Computed values

1. TaSbO5 in Cmcm, at 4.5 GPa: DFT-PBE maximum distance from Sb to its first-shell neighbors 1.923 angstrom, (V − V_0)/V_0 -6.288 %